The (11-20) surface of VNiF in R3m (3.9 Å film) was studied in GGA-PBE, where its electron work function equals 4.1 eV.